Computed values

a Si vacancy with added H near the interface of Si2N2O on Si(001), 3.5 Å into the Si from interface 1 by r²SCAN (remark: one site in one model; one charge is only metastable; the same calculation in HSE06 missed its lab check) → thermodynamic transition level ε(-1/-2) relative to the Si valence band maximum 0.84 eV
amorphous In-Ga-O with In:Ga = 2:1, In atom (bonded to 6 O and 1 H; to 6 O without the defect; 2.27 Å from the defect) at interstitial H (charge -1; as H on metal; nearest metals In at 1.8 Å, In at 2.3 Å, Ga at 2.5 Å, In at 3.2 Å and Ga at 3.5 Å) by r²SCAN (remark: such values missed their lab check, which had only other elements; a learned potential made the glass; usually not the lowest form at this charge) → ¹¹⁵In nuclear quadrupole coupling constant (C_Q) 203 MHz, EFG asymmetry parameter η 0.74
the aqueous cleavage of the Si-O bond of Si(OSiH3)2(OH)-OH (a cluster model of SiO2) by H3PO4 with H3O⁺, 3 further explicit waters, etchant at 1 mol/L, its parts already together, associative path by ωB97M-V/C-PCM//B3LYP-D4 (remark: this method missed its lab check; the change with temperature is unreliable) → decadic logarithm of the Eyring–Polanyi rate per bond in s⁻¹ at 80 °C with the pre-formed etchant complex at 1 mol dm⁻³ 1.3, decadic logarithm of the Eyring–Polanyi rate per bond in s⁻¹ at 160 °C with the pre-formed etchant complex at 1 mol dm⁻³ 1.4
reaction Ni(iPr-dad)2* → Ni(iPr-dad)* + iPr-dad* on Al/Ni-terminated NiAl(110) precovered with 12.2 Al per nm², 1.64 nm² cell, iPr-dad: 1,4-diisopropyl-1,4-diazabutadiene by harmonic transition-state theory on RPBE//rev-vdW-DF2 (remark: the barrier may be too high, as the path starts above the reactants' lowest state; no saddle was found on the path; may be too fast, as any rise to the separated fragments isn't counted; the reactant is unbound in this method, so this means little) → log10 k_f(200 °C) in s⁻¹ -5.5, log10 k_f(300 °C) in s⁻¹ -2.1, log10 k_f(400 °C) in s⁻¹ 0.3
bare Mo(110), band of the umbrella of CH3 bonded to C (mixed with the antisymmetric deformation of CH3 bonded to C; the lower in wavenumber of 2 such; 2 modes per cell) at the reacting site after the step ZnEt2 → ZnEt* + Et*, 1.1 nm² cell by rev-vdW-DF2 (remark: not checked against measurements; the product may have lower forms) → IR intensity per cell with the field normal to the surface 5.2 km/mol
TiC (space group Fm-3m, No. 225), In interstitial (In_i) by RPBE on r2SCAN geometries (remark: not checked against measurements; it pushes an atom of C off its site) → dissolution energy of In, referenced to bulk In 8.77 eV
hydroxylated α-cristobalite SiO2(101) (single silanols, 4.9 OH/nm²), surface O atom (bonded to Si, and to Si of the adsorbate; level with the adsorbate-free surface's top heavy atom) beside the adsorbed product of the step O-SiH2(NHtBu)* + O3 → O-SiH(NHtBu)(OOOH)* (earlier: SiH2(NHtBu)2 binds at O-H and loses NHtBu as tBuNH2), at a coverage of 0.61/nm² by HSE06 ΔSCF on r2SCAN+rVV10 geometries (remark: its lab check passed, but had no case like this; the product may have lower forms) → BE(O 1s) relative to E_vac of the surface prior to adsorption (single-line experimental calibration) 538.01 eV, O 1s BE shift from the substrate signal 0.06 eV
Si vacancy near the interface of a HfO2/SiO2 stack on Si(110), 0.8 Å into the Si from interface 1, the upper (110) face of Si against SiO2, at a site bonded to 1 O + 3 Si by HISS (remark: one site in one model; a metastable level in HSE06; includes a wider rearrangement of the stack; the same calculation in HSE06 missed its lab check) → thermodynamic transition level ε(+1/0) relative to the Si valence band maximum 0.07 eV